Computed values

Ba<sub>2</sub>PbSrO<sub>4</sub> in Cmmm, No. 65
functional: DFT (r2SCAN)
remark: doubtful
m<sub>h</sub>* (harmonic average over directions): 0.857 mₑ

In<sub>2</sub>PbBr<sub>2</sub>I<sub>2</sub> in C2/m, No. 12
functional: DFT (r2SCAN)
remark: without LO-TO splitting
maximum zone-center phonon frequency (no LO-TO splitting): 116 1/cm

Cs2PbCl2At2 in I4/mmm, at 3 GPa
functional: BEEF-vdW
remark: without LO-TO splitting
maximum zone-center phonon frequency (no LO-TO splitting): 179 1/cm

GeTe3 in P4/mmm
functional: DFT (r2SCAN)
volumetric mass density: 6.313 g/cm3
mean NN distance: 3.084 angstrom
lattice parameter a: 4.362 angstrom
unit-cell parameter c: 6.297 angstrom
mean distance d<sub>avg</sub> of the 6 nearest atoms from the Ge site: 3.106 angstrom

Sb<sub>2</sub>S<sub>2</sub>Se in R-3m, No. 166, (0001) biaxial strain, ε = -0.75%
functional: r²SCAN+D3(BJ)
remark: without LO-TO splitting
maximum zone-center phonon frequency (no LO-TO splitting): 287 1/cm

SrPt<sub>2</sub>Al<sub>9</sub> in P6/mmm, No. 191
functional: hybrid DFT (HSE06)
electronic density of states near the Fermi level (within about 0.4 eV): 0.287 states/eV per atom

Sr<sub>4</sub>Ca<sub>2</sub>P<sub>3</sub>At<sub>3</sub> in C2/m, No. 12
functional: DFT-PBEsol
bulk modulus B: 32 GPa

MgCuZnCdSe4 in I-4
functional: DFT (LDA)
electronic density of states near the Fermi level (within about 0.2 eV): 0.584 states/eV per atom

NbAl in P21/m
functional: DFT (r2SCAN)
bulk modulus B: 151 GPa

YCoNiB<sub>2</sub> in I-4m2, No. 119
functional: r²SCAN+rVV10
electronic density of states near the Fermi level (within about 0.2 eV): 0.424 states/eV per atom
Drude ħω_p (rms average over x, y and z): 4.551 eV
free-carrier plasma energy in the ab plane: 4.221 eV
intraband plasma frequency ω<sub>p</sub> (E ∥ c): 5.148 eV
directionally averaged resistivity–mean free path product: 12.21 10⁻¹⁶ Ω m²
bulk resistivity × MFP, basal plane: 13.18 10⁻¹⁶ Ω m²

YRuGa in P-6m2
functional: BEEF-vdW
remark: without LO-TO splitting
maximum zone-center phonon frequency (no LO-TO splitting): 223 1/cm

Ti<sub>2</sub>Ru<sub>4</sub>AgAl<sub>3</sub> in P4mm, No. 99
functional: DFT-PBEsol
electronic density of states near the Fermi level (within about 0.2 eV): 0.454 states/eV per atom
polycrystalline shear modulus in the Voigt-Reuss-Hill approximation: 89.13 GPa
VRH-averaged elastic modulus E: 230.2 GPa
elastic tensor component C<sub>11</sub>: 332.7 GPa
elastic tensor component C<sub>12</sub>: 114.8 GPa
elastic tensor component C<sub>13</sub>: 136.6 GPa